Simulation summary

| Compound | Space group | Method | Result |
|---|---|---|---|
| Nb4WC5 | I4/m | r2SCAN | theoretical density 9.25 g/cm^3; ΔE vs. competing phases 90 meV atom⁻¹; cohesive energy E_c 7.64 eV per atom; total DOS at the Fermi energy 0.37 per eV per atom |
| SrNi2Al3 | Cmcm | r2SCAN | theoretical density 4.58 g/cm^3; ΔE vs. competing phases 15 meV atom⁻¹; cohesive energy E_c 4.17 eV per atom; total DOS at the Fermi energy 0.44 per eV per atom |
| Ba3Nb8HO13 | Cmmm | r2SCAN | theoretical density 6.78 g/cm^3; ΔE vs. competing phases 38 meV atom⁻¹; cohesive energy E_c 6.47 eV per atom; total DOS at the Fermi energy 0.20 per eV per atom |
| Mo3Ga3Si2As | C2 | r²SCAN+rVV10 | theoretical density 8.05 g/cm^3; ΔE vs. competing phases 94 meV atom⁻¹; cohesive energy E_c 4.69 eV per atom; total DOS at the Fermi energy 0.48 per eV per atom |
| Mg5Zn2As2Te4 | P-3m1 | r²SCAN+rVV10 | theoretical density 5.04 g/cm^3; cohesive energy E_c 2.98 eV per atom |
| WGa2 | P6222 | r2SCAN | theoretical density 11.81 g/cm^3; cohesive energy E_c 4.42 eV per atom; total DOS at the Fermi energy 0.742 per eV per atom |
| TmTiGe | P4/nmm | r2SCAN | theoretical density 7.91 g/cm^3; ΔE vs. competing phases -52 meV atom⁻¹; total DOS at the Fermi energy 0.40 per eV per atom |
| Cu5GaRuV6O23 | P21 | r²SCAN+U+rVV10 | theoretical density 4.79 g/cm^3 |